Computed values

r²SCAN with half a core hole predicts that an O atom (neighbours Zn at 1.89 Å (which has 4 O), In at 2.06 Å (6 O), In at 2.09 Å (6 O)) in amorphous In-Zn oxide (In:Zn = 1:2) (defect-free, quenched sample 5, 1 eV broadening, energy scale calibrated to ZnO's measured peak) (remark: such values missed their lab check; a learned potential made the glass) has an onset of the O K-edge absorption (where the cross-section reaches 0.25 Mb) of 531.22 eV, a centroid of the O K-edge absorption (over 528 to 548 eV) of 538.89 eV, a peak energy of the O K-edge absorption (1st of 3 peaks) of 532.9 eV, a peak energy of the O K-edge absorption (2nd of 3 peaks) of 539.1 eV and a peak energy of the O K-edge absorption (3rd of 3 peaks) of 545.3 eV.
r²SCAN with half a core hole predicts that an O atom (neighbours Ga at 1.85 Å (which has 4 O), Zn at 2.02 Å (4 O), Zn at 2.07 Å (4 O), Zn at 2.15 Å (5 O)) in amorphous Ga-Zn-O with Ga:Zn = 1:2 (no defects, quench #3, broadening = 1 eV, energy calibrated to expt. ZnO peak) (remark: such values missed their lab check; a learned potential made the glass) has an onset of the O K-edge absorption (where the cross-section reaches 0.25 Mb) of 532.47 eV, a centroid of the O K-edge absorption (over 528 to 548 eV) of 538.89 eV, a peak energy of the O K-edge absorption (1st of 2 peaks) of 536.8 eV and a peak energy of the O K-edge absorption (2nd of 2 peaks) of 542.8 eV.